Calculated properties

We ran r2SCAN+rVV10 on MoO2Cl2 adsorbed on a full inhibitor layer of trimethoxy(propyl)silane (bound by Si(nPr)(OMe)3 + H* → SiC5H13O2* + CH4O; 2.8 per nm²) on amorphous SiO2 surface bearing 4.1 OH groups per nm² (in-plane cell area 1.45 nm²) (remark: not checked against measurements; one patch of a glass that a learned potential made; the slab has a lower form) and found that its molecular adsorption energy (negative if bound) is -0.43 eV.
When MeOH adsorbed on hydroxylated α-Al2O3(0001), with 15.3 bridging OH per nm² (coverage 0.73 per nm², intact) is calculated with ωB97M-V//r2SCAN+rVV10 (remark: not checked against measurements), the adsorption energy (negative if bound) is -0.68 eV.
We ran HSE06 on r2SCAN geometries on Cu migration by the interstitial mechanism in TaN in P-6m2 (remark: not checked against measurements; a lower path may be missing; a hybrid on so coarse a k-mesh is unreliable in a metal) and found that its migration barrier (in all three dimensions) is 4.10 eV.
We ran LAK on r2SCAN geometries on an O atom (bonded to 1 In, 2 Ga and 1 Zn; 3.58 Å from the defect) at interstitial H (charge +1; as a hydroxyl; nearest metals Ga at 2.3 Å, Ga at 2.5 Å, In at 3.2 Å, Ga at 3.4 Å and In at 3.5 Å) in amorphous InGaZnO4 (cooled at 270 K/ps) (remark: such values missed their lab check; a learned potential made the glass; includes a lasting rearrangement of the glass) and found that its quadrupole coupling C_Q of ¹⁷O is -1.49 MHz.
We ran DFT (r2SCAN) on a free-standing 2.23 nm thick (110) film of Mo in Im-3m (10 atomic layers, 300 K, current along [1-1-1]) (remark: not checked against measurements) and found that its ballistic conductance per width (Fermi level shifted by -0.2 eV) is 34.7 G₀/nm, its ballistic conductance per width (Fermi level shifted by -0.1 eV) is 34.7 G₀/nm, its ballistic conductance per width (Fermi level shifted by +0.1 eV) is 37.9 G₀/nm and its ballistic conductance per width (Fermi level shifted by +0.2 eV) is 41.0 G₀/nm.
When an O atom (bonded to 3 Al at 1.74 to 1.91 Å; 2.8 Å from the defect's centre; 3.2 Å into the amorphous Al2O3 from the interface) at an O vacancy with added N (charge 0; spin moment 1 μB; 5.3 Å into the amorphous Al2O3 from the interface) in a stack of amorphous Al2O3 on amorphous In3GaZn2O8 is calculated with r2SCAN ΔSCF on HSE06 geometries (remark: atoms' shifts narrowly missed their lab check; one small model of the interface; the mean of any spin-split line; includes this model's interface dipole), the core-level O 1s binding-energy shift (relative to the mean line inside the amorphous In3GaZn2O8 without the defect) is 0.56 eV.
When interstitial O in a TiN(001)/m-ZrO2(010)/TiN(001) stack with an excess of 5.5 O per nm² (inside the monoclinic ZrO2 film, 4.3 Å off the outer plane of electrode atoms at interface no. 1, 9.2×10¹³ defects per square centimeter) is calculated with DFT (r2SCAN) (remark: one site in one model; the defect moves or rebonds away from this site), the number of Bader electrons that the electrode gains from the defect is -0.96, the Bader charge of the O atom is -1.33 e and the length of the O atom's shortest bond, to Zr is 2.08 Å.
When the reaction Si-N + H2 → Si-H + H-N of one molecule with one Si-N bond in a-SiN:H with 20 at.% H (Si44N62H26 model) (bond selected as typical, Si–N distance 1.71 Å, first shell of 4 N for the attacked Si and 3 Si for the leaving N, Si–N–Si angles involving the bond 117°, 126°) is calculated with r2SCAN+rVV10 (remark: the glass is a bond-switching model; the attacked bond doesn't fully break), the zero-point correction to the transition-state energy (relative to the free gas and the empty glass) is 0.16 eV and the zero-point correction to the reaction energy (from the free gas and the empty glass) is 0.30 eV.